DFT results

the second intermediate in the aqueous cleavage of the Si-O bond of Si(OH)3-OSi(CH3)3 (a cluster model of a silylated oxide or low-k film) by water (3 further explicit waters, in pure water, associative path; at this point: adduct) was studied in ωB97M-V/SMD//B3LYP-D4, where its Si–O(leaving group) Wiberg bond index equals 0.34, its IAO charge on the central Si atom equals 1.88 e and its charge of the departing O atom in the intrinsic atomic orbital basis equals -0.82 e. INT3 of HF2⁻ attack on the Si-O bond of the Si(OSiH3)F2-OSiH3 cluster model of SiO2 in aqueous solution (6 further explicit waters, etchant at 1 mol/L, associative path; at this point: adduct) was studied in ωB97M-V/SMD//B3LYP-D4, where its Si–O(leaving group) Wiberg bond index equals 0.39, its IAO charge on the central Si atom equals 1.96 e and its charge of the departing O atom in the intrinsic atomic orbital basis equals -0.84 e. Within ωB97M-V/SMD//B3LYP-D4, the second transition state in the aqueous cleavage of the Si-O bond of Si(CH2CH2CF3)(OH)2-OSiH3 (a cluster model of a low-k film or a silane's monolayer) by HF with H3O⁺ (3 further explicit waters, etchant at 1 mol/L, its parts already together, associative path; at this point: H transfer) is found to have a Si–O(leaving group) Wiberg bond index of 0.45, an IAO charge on the central Si atom of 1.84 e and a charge of the departing O atom in the intrinsic atomic orbital basis of -0.93 e. Within ωB97M-V/SMD//B3LYP-D4, the first intermediate for cleavage by aqueous F⁻ of the Si–O bond joining SiF3 to OSiH3 in a SiO2 cluster model (6 further explicit waters, etchant at 1 mol/L, associative path; at this point: adduct) is found to have a Si–O(leaving group) Wiberg bond index of 0.68, an IAO charge on the central Si atom of 2.04 e and a charge of the departing O atom in the intrinsic atomic orbital basis of -1.01 e. the second transition state in the aqueous cleavage of the Si-O bond of Si(NH2)(OH)2-OSiH3 (a cluster model of silicon oxynitride) by HF2⁻ with NH4⁺ (3 further explicit waters, etchant at 1 mol/L, its parts already together, associative path; at this point: Si-F forms) was studied in ωB97M-V/SMD//B3LYP-D4, where its Si–O(leaving group) Wiberg bond index equals 0.63, its IAO charge on the central Si atom equals 1.88 e, its charge of the departing O atom in the intrinsic atomic orbital basis equals -1.03 e and its Si-F Wiberg bond order (forming bond) equals 0.13. the second transition state in the aqueous cleavage of the Si-O bond of SiF3-OZr(OH)3 (a cluster model of a silicate of Zr) by OH⁻ (3 further explicit waters, etchant at 1 mol/L, associative path; at this point: 2 H transfers) was studied in ωB97M-V/SMD//B3LYP-D4, where its Si–O(leaving group) Wiberg bond index equals 0.70, its IAO charge on the central Si atom equals 1.98 e and its charge of the departing O atom in the intrinsic atomic orbital basis equals -0.94 e. TS3 (aq.) of Si-O bond hydrolysis in cluster Si(OH)2F-OSiH3 modelling SiO2 by neutral water (6 further explicit waters, in pure water, associative path; at this point: H transfer) was studied in ωB97M-V/SMD//B3LYP-D4, where its Si–O(leaving group) Wiberg bond index equals 0.41, its IAO charge on the central Si atom equals 1.91 e and its charge of the departing O atom in the intrinsic atomic orbital basis equals -0.90 e. Within ωB97M-V/SMD//B3LYP-D4, the second intermediate in the aqueous cleavage of the Si-O bond of Si(OH)3-OHf(OH)3 (a cluster model of a silicate of Hf) by H3PO4 (3 further explicit waters, etchant at 1 mol/L, associative path; at this point: adduct) is found to have a Si–O(leaving group) Wiberg bond index of 0.63, an IAO charge on the central Si atom of 1.89 e and a charge of the departing O atom in the intrinsic atomic orbital basis of -0.85 e. Within ωB97M-V/SMD//B3LYP-D4, the first transition state in the aqueous cleavage of the Si-O bond of Si(CH2Cl)(CH3)2-OSiH3 (a cluster model of a silylated oxide or low-k film) by F⁻ (3 further explicit waters, etchant at 1 mol/L, associative path; at this point: Si-F forms) is found to have a Si–O(leaving group) Wiberg bond index of 0.61, an IAO charge on the central Si atom of 1.54 e, a charge of the departing O atom in the intrinsic atomic orbital basis of -1.01 e and a Si-F Wiberg bond order (forming bond) of 0.12. Within ωB97M-V/SMD//B3LYP-D4, the first transition state in the aqueous cleavage of the Si-O bond of Si(OH)2-O in the ring Si(OH)2O(SiH2O) (a cluster model of strained SiO2) by HO2⁻ (keeping its O-O bond) (3 further explicit waters, etchant at 1 mol/L, associative path; at this point: Si-O forms) is found to have a Si–O(leaving group) Wiberg bond index of 0.64, an IAO charge on the central Si atom of 1.89 e, a charge of the departing O atom in the intrinsic atomic orbital basis of -1.03 e and a Si-O Wiberg bond order (forming bond) of 0.09. Within ωB97M-V/SMD//B3LYP-D4, the first transition state in the aqueous cleavage of the Si-O bond of Si(OH)3-OHf(OH)3 (a cluster model of a silicate of Hf) by water (helped by H3PO4) (3 further explicit waters, etchant at 1 mol/L, associative path; at this point: Si-O forms and 2 H transfers) is found to have a Si–O(leaving group) Wiberg bond index of 0.66, an IAO charge on the central Si atom of 1.86 e, a charge of the departing O atom in the intrinsic atomic orbital basis of -0.92 e and a Si-O Wiberg bond order (forming bond) of 0.51. the third transition state in the aqueous cleavage of the Si-O bond of SiF3-OHf(OH)3 (a cluster model of a silicate of Hf) by H3PO4 (3 further explicit waters, etchant at 1 mol/L, associative path; at this point: Si-O breaks) was studied in ωB97M-V/SMD//B3LYP-D4, where its Si–O(leaving group) Wiberg bond index equals 0.12, its IAO charge on the central Si atom equals 2.10 e and its charge of the departing O atom in the intrinsic atomic orbital basis equals -0.81 e. the third transition state in the aqueous cleavage of the Si-O bond of SiF3-OSi(OH)3 (a cluster model of SiO2) by HF (4 further explicit waters, etchant at 1 mol/L, associative path; at this point: H transfer) was studied in ωB97M-V/SMD//B3LYP-D4, where its Si–O(leaving group) Wiberg bond index equals 0.43, its IAO charge on the central Si atom equals 1.99 e and its charge of the departing O atom in the intrinsic atomic orbital basis equals -0.93 e. Within ωB97M-V/SMD//B3LYP-D4, the second intermediate in the aqueous cleavage of the Si-O bond of Si(OSiH3)3-OSiH3 (a cluster model of SiO2) by HF with H3PO4 (3 further explicit waters, etchant at 1 mol/L, its parts already together, associative path; at this point: adduct) is found to have a Si–O(leaving group) Wiberg bond index of 0.37, an IAO charge on the central Si atom of 1.91 e, a charge of the departing O atom in the intrinsic atomic orbital basis of -0.84 e and a Wiberg bond order (WBO) of the new silicon–fluorine bond of 0.52. Within ωB97M-V/SMD//B3LYP-D4, the first intermediate in the aqueous cleavage of the Si-O bond of Si(OH)3-OGe(OH)3 (a cluster model of SiGe's oxide) by HF with H3PO4 (3 further explicit waters, etchant at 1 mol/L, its parts already together, associative path; at this point: adduct) is found to have a Si–O(leaving group) Wiberg bond index of 0.51, an IAO charge on the central Si atom of 1.92 e, a charge of the departing O atom in the intrinsic atomic orbital basis of -0.95 e and a Wiberg bond order (WBO) of the new silicon–fluorine bond of 0.50. Within ωB97M-V/SMD//B3LYP-D4, the second intermediate in the aqueous cleavage of the Si-O bond of Si(OH)3-OH by HF2⁻ (6 further explicit waters, etchant at 1 mol/L, associative path; at this point: adduct) is found to have a Si–O(leaving group) Wiberg bond index of 0.41, an IAO charge on the central Si atom of 1.92 e, a charge of the departing O atom in the intrinsic atomic orbital basis of -0.72 e and a Wiberg bond order (WBO) of the new silicon–fluorine bond of 0.51. Within ωB97M-V/SMD//B3LYP-D4, the second transition state in the aqueous cleavage of the Si-O bond of Si(OH)2F-OH by H3PO4 with H3O⁺ (3 further explicit waters, etchant at 1 mol/L, its parts already together, associative path; at this point: H transfer) is found to have a Si–O(leaving group) Wiberg bond index of 0.72, an IAO charge on the central Si atom of 1.95 e and a charge of the departing O atom in the intrinsic atomic orbital basis of -0.87 e. the second transition state in the aqueous cleavage of the Si-O bond of Si(CH3)2(OH)-OSiH3 (a cluster model of a low-k organosilicate) by HF2⁻ with NH4⁺ (3 further explicit waters, etchant at 1 mol/L, its parts already together, associative path; at this point: Si-O breaks and H transfer) was studied in ωB97M-V/SMD//B3LYP-D4, where its Si–O(leaving group) Wiberg bond index equals 0.21, its IAO charge on the central Si atom equals 1.72 e and its charge of the departing O atom in the intrinsic atomic orbital basis equals -0.90 e. Within ωB97M-V/SMD//B3LYP-D4, the intermediate in the aqueous cleavage of the Si-O bond of Si(OH)3-OH by acid hydrolysis with H3O⁺ (1 further explicit water, etchant at 1 mol/L, associative path; at this point: adduct) is found to have a Si–O(leaving group) Wiberg bond index of 0.46, an IAO charge on the central Si atom of 1.92 e and a charge of the departing O atom in the intrinsic atomic orbital basis of -0.70 e. the first transition state in the aqueous cleavage of the Si-O bond of Si(OH)3-OSi(CH3)3 (a cluster model of a silylated oxide or low-k film) by HF2⁻ (3 further explicit waters, etchant at 1 mol/L, associative path; at this point: Si-F forms and H transfer) was studied in ωB97M-V/SMD//B3LYP-D4, where its Si–O(leaving group) Wiberg bond index equals 0.69, its IAO charge on the central Si atom equals 1.93 e, its charge of the departing O atom in the intrinsic atomic orbital basis equals -0.96 e and its Si-F Wiberg bond order (forming bond) equals 0.08. the third intermediate in the aqueous cleavage of the Si-O bond of Si(NH2)3-OSiH3 (a cluster model of silicon oxynitride) by HO2⁻ (keeping its O-O bond) (3 further explicit waters, etchant at 1 mol/L, associative path; at this point: adduct) was studied in ωB97M-V/SMD//B3LYP-D4, where its Si–O(leaving group) Wiberg bond index equals 0.53, its IAO charge on the central Si atom equals 1.71 e and its charge of the departing O atom in the intrinsic atomic orbital basis equals -1.03 e. the intermediate in the aqueous cleavage of the Si-O bond of SiH(CH3)2-OSiH3 (a cluster model of a silylated oxide or low-k film) by HF2⁻ (3 further explicit waters, etchant at 1 mol/L, associative path; at this point: adduct) was studied in ωB97M-V/SMD//B3LYP-D4, where its Si–O(leaving group) Wiberg bond index equals 0.35, its IAO charge on the central Si atom equals 1.40 e, its charge of the departing O atom in the intrinsic atomic orbital basis equals -0.94 e and its Wiberg bond order (WBO) of the new silicon–fluorine bond equals 0.42. the intermediate of the aqueous Si(OSiH3)F2-OSiH3 + OH⁻ reaction (Si–O cleavage, SiO2 cluster model) (2 further explicit waters, etchant at 1 mol/L, associative path; at this point: adduct) was studied in ωB97M-V/SMD//B3LYP-D4, where its Si–O(leaving group) Wiberg bond index equals 0.64, its IAO charge on the central Si atom equals 1.94 e and its charge of the departing O atom in the intrinsic atomic orbital basis equals -1.01 e. Within ωB97M-V/SMD//B3LYP-D4, the second intermediate in the aqueous cleavage of the Si-O bond of SiF3-OGa(OH)2(H2O) (a cluster model of a silicate of Ga) by H3PO4 (3 further explicit waters, etchant at 1 mol/L, associative path; at this point: adduct) is found to have a Si–O(leaving group) Wiberg bond index of 0.49, an IAO charge on the central Si atom of 2.04 e and a charge of the departing O atom in the intrinsic atomic orbital basis of -0.82 e.